r²SCAN gives a Ti3MoIr2(100) slab (#65) a vacuum work function of 4.7 eV.

r²SCAN gives an Au3HfTe4(100) slab (#12) a vacuum work function of 5.1 eV.

PBEsol predicts that an In2Bi(21-30) slab (#194) has a vacuum work function of 4.0 eV.

r2SCAN+rVV10 gives the (10-10) surface of Sc3SbN2 (P63/mmc) a vacuum work function of 3.2 eV.

r²SCAN predicts that a MnNi3Ga(110) slab (#15) has a vacuum work function of 4.5 eV.

r²SCAN predicts that an Y2In(112) slab (#194) has a vacuum work function of 3.5 eV.

r²SCAN gives an ordered Zr0.25Ti0.75N(201) slab (#65) a vacuum work function of 2.5 eV.

r2SCAN+rVV10 gives an In2S(10-11) slab (#166) a vacuum work function of 3.8 eV.

PBEsol gives the (221) surface of VNi2Ir (P4/mmm) (no spin) a vacuum work function of 4.9 eV.

r²SCAN gives a Sr2Rh3Zn(10-11) slab (#166) a vacuum work function of 2.4 eV.

r²SCAN gives the (211) surface of B2 ScZn (Pm-3m) a vacuum work function of 3.5 eV.

r2SCAN+rVV10 gives a V3Ga2N(211) slab (#213) a vacuum work function of 4.0 eV.